{"compound": "InIrNa₂S₄", "space_group": "R3̄m", "method": "r2SCAN meta-GGA", "total magnetic moment per atom [μB/atom]": 0.00}
{"compound": "ScO (scandium monoxide)", "space_group": "P6₃/mmc", "method": "r2SCAN meta-GGA", "r2SCAN square-wire resistivity ρ (w = 8 nm, T = 300 K) [micro-ohm cm]": 36.4}
{"compound": "MnCu3", "space_group": "P4/mmm", "method": "DFT (PBEsol)", "electron-phonon resistivity at 300 K along the direction of highest conductivity [micro-ohm cm]": 17.85, "magnitude of the average transport spin polarization (electron–phonon scattering only) [%]": 0.00, "phonon-limited current spin polarization P, maximized over direction [%]": 0.00}
{"compound": "MgHfTe2Br2", "space_group": "P-3m1", "method": "r2SCAN+D4", "density ρ [g/cc]": 5.74, "formation energy ΔEcp relative to the most competing phases [meV/atom]": 12, "DOS at the Fermi level [per eV per atom]": 0.11}
{"compound": "(131) BNb₆Ti₂ surface", "space_group": "Cmcm", "method": "DFT (PBEsol)", "vacuum work function [eV]": 4.39}
{"compound": "F₅LiMnNa₂", "space_group": "Ima2", "method": "r2SCAN+U, with HSE06's ε∞", "frequency of the highest optical mode at the Γ point (LO–TO splitting included) [cm-1]": 582, "inverse effective dielectric constant (1/ε∞ − 1/ε_0)": 0.360}
{"compound": "I₂PRe₂S₄", "space_group": "P1̄", "method": "HSE06 hybrid DFT", "calculated electronic band gap [eV]": 1.95}
{"compound": "C₄ScZr₃", "space_group": "Pm3̄m", "method": "r2SCAN meta-GGA", "B0 [GPa]": 213}